DFT results

| crystal | symmetry | system | theory | remark | result |
|---|---|---|---|---|---|
| ZrTaSi | I4/mmm | (001) surface, 7.3 Å film | DFT-LDA | doubtful | electronic density of states near the Fermi level (within about 0.2 eV) 0.616 states/eV per atom |
| Cu₂Ag(110) | I4/mmm, tetragonal | 5.7-Å-thick slab | vdW-DF-C09 | - | electronic density of states near the Fermi level (within about 0.2 eV) 0.321 states/eV per atom |
| Au₃Pd₂Ca₂(110) | C2/m, monoclinic | 12.0-Å-thick slab | vdW-DF3-opt1 | - | electronic density of states near the Fermi level (within about 0.2 eV) 0.335 states/eV per atom |
| Au₄Fe | - | (101) thin film, around 8 Å thick, {551} surface in the parent cubic setting, substitutional Ag on the outermost Au sites | r2SCAN meta-GGA | - | electronic density of states near the Fermi level (within about 0.2 eV) 0.457 states/eV per atom; near-EF spin polarization -29.10 %; highest spin moment of any atom 3.208 μB |
| RbO₂F₂(100) | C2/m, monoclinic | 10.0-Å-thick slab | r2SCAN meta-GGA | - | electronic density of states near the Fermi level (within about 0.2 eV) 0.560 states/eV per atom |
| Zn₃Zr₂Hf | P4/mmm, tetragonal | - | r²SCAN+rVV10 | - | electronic density of states near the Fermi level (within about 0.2 eV) 0.213 states/eV per atom |
| Ni₄Pt₅Co(110) | P4/mmm, tetragonal | 3.8-Å-thick slab | AM05 | - | electronic density of states near the Fermi level (within about 0.2 eV) 1.730 states/eV per atom; near-EF spin polarization -52.49 %; highest spin moment of any atom 2.022 μB |
| RuCuBr₆ | C2/m, monoclinic | - | DFT-LDA | - | electronic density of states near the Fermi level (within about 0.2 eV) 0.913 states/eV per atom; near-EF spin polarization -19.52 %; highest spin moment of any atom 0.916 μB |
| HfV2P | Cmcm | (100) surface, 5.0 Å film | HISS | - | electronic density of states near the Fermi level (within about 0.2 eV) 0.501 states/eV per atom |
| TiNi2CuAl2 | Amm2 | (010) surface, 6.3 Å film | HSE06 hybrid DFT | - | electronic density of states near the Fermi level (within about 0.2 eV) 0.446 states/eV per atom |
| NiSe₂(110) | I4₁/amd, tetragonal | 9.7-Å-thick slab | HISS | - | electronic density of states near the Fermi level (within about 0.2 eV) 0.418 states/eV per atom |
| Cu₅Ag | Cmmm, orthorhombic | - | HISS | - | electronic density of states near the Fermi level (within about 0.2 eV) 0.228 states/eV per atom |